r2SCAN gives the LaPd3/6H-SiC(000-1) contact an interfacial energy of 1.25 J m⁻².

r2SCAN predicts that the SnP3/4H-SiC(0001) contact has an interfacial energy of 1.39 J m⁻².

r2SCAN gives the Ta2Co/GaN(0001) contact an interfacial energy of 0.87 J m⁻².

r2SCAN predicts that SrSi on Si(110) has an interfacial energy of 0.69 J m⁻².

r2SCAN gives the CoGa3/AlP(001) contact an interfacial energy of 1.10 J m⁻².

r2SCAN gives the Ni3Sb/N-terminated diamond(111) contact an interfacial energy of 3.43 J m⁻².

r2SCAN predicts that the Ta2Ni/ZnO(000-1) contact has an interfacial energy of -1.49 J m⁻².

r2SCAN predicts that the NiGa/GaSb(100) contact has an interfacial energy of 0.80 J m⁻².

r2SCAN predicts that ScRh on c-BN(110) has an interfacial energy of 3.04 J m⁻².

r2SCAN gives the MoSi2/Si(110) contact, with Pd segregated at the interface an interfacial energy of 1.31 J m⁻².

r2SCAN gives the ZrRu/Si(110) contact an interfacial energy of 0.50 J m⁻².

r2SCAN gives the PtSi/Ge(100) contact an interfacial energy of 0.55 J m⁻².